Calculated properties

Within MACE-MPA-0 (machine-learned potential), rhombohedral TiCrCN (space group R3m, #160) (remark: not the ground state) is found to have a ΔE$_f$ of -0.78 eV/atom.
Within PBE, tetragonal ordered Sr$_{1.5}$Ca$_{0.5}$HgSn (space group P-4m2, #115) is found to have a ΔE$_f$ of -0.66 eV/atom.
Within PBE, rhombohedral PrTiO$_3$ (space group R-3c, #167) is found to have a ΔE$_f$ of -3.25 eV/atom.
monoclinic Ga$_2$Al$_4$AsP$_2$Sb$_3$ (space group Pm, #6) was studied in PBEsol, where its ΔE$_f$ equals -0.23 eV/atom.
TaZrTeS3 (space group Pm) was studied in r²SCAN+rVV10 (remark: doubtful: it includes the strain energy of another functional's geometry), where its ΔE$_f$ equals -1.29 eV/atom.
Within PBEsol, rhombohedral ordered LiTa$_{0.5}$Nb$_{0.5}$O$_3$ (space group R3, #146) is found to have a ΔE$_f$ of -2.73 eV/atom.
InGaAlP3 (space group Cm) was studied in SevenNet-0+D3(BJ) (machine-learned potential), where its ΔE$_f$ equals -0.39 eV/atom.
Within PBEsol, monoclinic NiPt$_3$Si$_4$ (space group Pm, #6) is found to have a ΔE$_f$ of -0.70 eV/atom.
monoclinic ordered Si$_{1.5}$Ge$_{1.5}$N$_4$ (space group Pm, #6) was studied in r2SCAN (remark: doubtful: it includes the strain energy of another functional's geometry), where its ΔE$_f$ equals -0.71 eV/atom.
Within PET-OMAD-S (machine-learned potential), trigonal ordered Cd$_{0.5}$Hg$_{0.5}$S$_{0.5}$Se$_{0.5}$ (space group P3m1, #156) is found to have a ΔE$_f$ of -0.38 eV/atom.
Within PET-OMat-S (machine-learned potential), monoclinic TaW$_2$Mo$_2$ (space group C2/m, #12) is found to have a ΔE$_f$ of -0.08 eV/atom.
Within LDA, Hf3CoRu2B3 (space group Amm2) is found to have a ΔE$_f$ of -0.81 eV/atom.
In4Se3S (space group Pm-3m) was studied in LDA, where its ΔE$_f$ equals -0.48 eV/atom.
Within vdW-DF-cx, rhombohedral B$_2$NP (space group R3m, #160) (remark: doubtful: it includes the strain energy of another functional's geometry) is found to have a ΔE$_f$ of -0.46 eV/atom.
trigonal BaMg$_2$Sb$_2$ (space group P-3m1, #164) was studied in PET-OMat-S (machine-learned potential), where its ΔE$_f$ equals -0.76 eV/atom.
TiVSi4 (space group Amm2) was studied in PBE, where its ΔE$_f$ equals -0.42 eV/atom.
Within PBEsol, cubic ordered IrAl$_{0.75}$Ga$_{0.25}$ (space group Im-3m, #229) is found to have a ΔE$_f$ of -0.80 eV/atom.
Within PET-OMAD-S (machine-learned potential), a sheet of InSb$_3$Se$_4$TeS is found to have a ΔE$_f$ of -0.24 eV/atom.
monoclinic ordered Hf$_{0.5}$Ti$_{0.5}$S$_2$ (space group P2/m, #10) was studied in r²SCAN+D3(BJ), where its ΔE$_f$ equals -1.72 eV/atom.
orthorhombic NiCo$_2$Si$_6$ (space group Immm, #71) was studied in r²SCAN+rVV10 (remark: doubtful: it includes the strain energy of another functional's geometry), where its ΔE$_f$ equals -0.45 eV/atom.
rhombohedral Zr$_3$Si$_3$N$_8$ (space group R-3m, #166) was studied in PET-OMat-S (machine-learned potential), where its ΔE$_f$ equals -1.00 eV/atom.
Within r2SCAN, Ba2HfRuO6 (space group P4/mmm) (remark: not the ground state) is found to have a ΔE$_f$ of -2.90 eV/atom.
hexagonal NbWS$_2$Te$_2$ (space group P-6m2, #187) was studied in rev-vdW-DF2, where its ΔE$_f$ equals -0.58 eV/atom.
SrCd2Sb2 (space group P-3m1) was studied in PET-OMat-S (machine-learned potential), where its ΔE$_f$ equals -0.50 eV/atom.